| formula | space group | case | functional | remark | result | observed |
|---|---|---|---|---|---|---|
| SrFeIrO6 | P312 | - | Boltzmann equation in r2SCAN | without scattering by spins | lattice thermal conductivity anisotropy ratio κ_max/κ_min at 300 K (BTE, r2SCAN) 2.01; lattice thermal conductivity along the least conductive direction at 300 K (BTE, r2SCAN) 3.75 W m-1 K-1; r2SCAN direction-averaged lattice thermal conductivity κL at 300 K 6.27 W m-1 K-1 | - |
| BaSbO2Br | Cmcm | (010) slab | r2SCAN+rVV10 | may be polar | surface energy 1.25 J/m2 | - |
| calcium pyrovanadate | P-1 | - | r2SCAN+rVV10 | - | bulk modulus 75 GPa | - |
| inverse spinel zinc orthostannate | Imma | - | strained cells' levels (r2SCAN, without spin-orbit coupling) | - | valence-band deformation potential 1.9 eV | - |
| ScNiCu | Cmcm | - | anisotropic Eliashberg theory in r2SCAN | - | superconducting transition temperature from anisotropic Eliashberg theory in r2SCAN, including any correction for spin-orbit coupling 0.0 K | - |
| CuSn4S8 | F-43m | - | r²SCAN | - | reflectance contrast between polarisations at 633 nm 0 points; ⟨ε2^inter⟩ (λ = 800–2500 nm) 0.386; mean absorption cross section per unit volume of a small sphere in water at wavelengths from 700 to 1350 nm 2.0 μm² per μm³; mean absorption cross section per unit volume of a small sphere in water at wavelengths from 400 to 700 nm 5.4 μm² per μm³ | - |
| ScCrTeO6 | P-31c | - | HSE06 | without scattering by spins | κph(300 K) along a from HSE06 Boltzmann transport calculations 15.21 W m-1 K-1; lattice thermal conductivity along the b axis at 300 K from the Boltzmann transport equation with HSE06 15.21 W m-1 K-1; lattice part of the thermal conductivity parallel to c at 300 K (Boltzmann transport theory, HSE06 hybrid DFT) 10.55 W m-1 K-1; Tr(κL)/3 of the isotope-pure crystal at 300 K from the phonon Boltzmann equation with HSE06 13.90 W m-1 K-1; lattice contribution to the thermal conductivity at 300 K, maximum over all directions (Boltzmann transport, HSE06) 15.21 W m-1 K-1 | - |
| Hf2NbC3 | P-3m1 | - | Ziman's formula (on r2SCAN's electron-phonon coupling, with PBEsol's spin-orbit correction) | - | phonon-limited TCR at 300 K (r2SCAN, including any SOC correction) 0.446 % per K | - |
| NiMnFeS4 | Imma | - | r²SCAN | - | heat of formation -0.69 eV per atom | - |
| ScCrAsO6 | Cc | temperature: 300, mass of: As, mass: 121.8 | Boltzmann equation in r2SCAN+U, with As's mass set to 121.8 | without scattering by spins | directionally averaged κL at 300 K from the r2SCAN+U phonon BTE with one element's mass altered 9.54 W m-1 K-1; κL along the highest-κL direction with one element's mass modified (BTE, r²SCAN+U, 300 K) 11.03 W m-1 K-1; smallest principal value of the lattice thermal conductivity tensor at 300 K from the Boltzmann transport equation with r²SCAN+U and a modified mass for one element 7.25 W m-1 K-1; lattice thermal conductivity anisotropy ratio κ_max/κ_min at 300 K (BTE, r2SCAN+U, one element's mass changed) 1.52; isotopically pure κ_lat at 300 K (orientational average, phonon BTE, r²SCAN+U, mass substitution on one element) 9.55 W m-1 K-1; κ_lat(300 K) along the a axis from the BTE with r2SCAN+U force constants and mass substitution on one element 11.01 W m-1 K-1 | - |
| Zn3BeO4 | I-42m | temperature: 300 | PBEsol | - | c-axis lattice thermal conductivity at 300 K (BTE, PBEsol) 20.48 W m-1 K-1 | - |
| Mg2TeS | R3m | - | a fit to the RPA's screening (on r2SCAN's bands) | - | range-separation parameter of the model dielectric function 1.13 Å⁻¹ | - |
| TiTe5 | Cmcm | (021) slab | r2SCAN+rVV10 | - | surface energy 0.24 J/m2 | - |
| Sc3SbSe2 | C2/c | - | r²SCAN | - | r2SCAN superconducting gap anisotropy on the Fermi surface 56 %; ξ_clean (r²SCAN) 507 nm; clean-limit London penetration depth (r2SCAN) 61 nm; r2SCAN-calculated λ × mean-squared phonon energy 150 meV²; logarithmic average phonon frequency ω_log in r2SCAN 15.8 meV | - |
| SbAs3Te6 | P21/m | (10-2) slab | r2SCAN+rVV10 | - | ionization potential 4.82 eV | - |
| beta-NaFeO2-type zinc germanium nitride | - | - | r2SCAN, of the electrons alone, at long wavelengths | - | birefringence 0.031; optical index n 2.349 | ZnGeN2 (Pna21): refractive index = 2.34 (film, at 632.8 nm, in the basal plane, TM guided mode, assumed to be n_y) |
| ScZr6N8 | Fm-3m | - | r2SCAN with the coupling to phonons | - | r2SCAN electronic specific heat coefficient γ, including any spin-orbit correction 8.08 mJ/(mol K²) | - |
| AlTi4N3 | P63/mmc | double counting: following, bands: r2scan, kelvin: 600, wavelength: 5000 | r2SCAN+DMFT at 600 K with no U on the anions | - | theoretical paramagnetic-state gap in the dynamical mean-field theory calculation of optical properties 0.0 eV; reflectance at a wavelength of 5000 nm from dynamical mean-field theory 75 %; DMFT absorption coefficient at 5000 nm 17.4 per μm; optical spectral weight ratio SW_DMFT/SW_band (0.5 eV cutoff) 106 %; solar-weighted absorptance of a smooth, flat surface from dynamical mean-field theory 39.6 %; visible light transmittance of a 10 nm metal film (DMFT) 27 % | AlTi4N3 (P63/mmc): band gap = 0 eV (a metal, no gap) |
| bismuth oxytelluride | I4/mmm | (001) slab | r²SCAN | - | surface energy 0.44 J/m2 | - |
| Mn3Al2B2 | Cmmm | - | r²SCAN | - | principal plasma energy ratio ħω_p,mid/ħω_p,max 0.86; flat-surface solar absorptance 46 %; visible light transmittance of a film 10 nm thick 30 %; plasmonic FOM (−Re ε/Im ε) at 532 nm 0.00; reflectance at 532 nm 45 %; reflectance contrast between polarisations at 532 nm 10 points | - |
| MgHgSeS | P3m1 | temperature: 900, bands: hse06, carriers: electrons, doping: 19 | strained cells' stresses (r2SCAN+rVV10) | - | longitudinal elastic modulus (AMSET input) 76 GPa | - |
| BaFeN2 | Cmce | - | r²SCAN | - | highest zone-centre vibrational wavenumber excluding the longitudinal-optical (LO) shift 773 1/cm; strength of the most intense infrared absorption line normalised to the summed strength of all lines 36 %; integrated intensity of the strongest infrared band 1205 km/mol per formula unit; total IR intensity per unit volume 53.15 km/mol per Å³; position of the strongest IR band 754 1/cm | - |
| chalcopyrite zinc tin phosphide | I-42d | - | r2SCAN's bands fitted to HSE06's (with spin-orbit coupling) | - | electronic band gap used (HSE06 hybrid functional, spin-orbit effects included) 1.88 eV | - |
| TcNi7 | Fm-3m | (111) slab | r²SCAN | - | surface energy 2.13 J/m2 | - |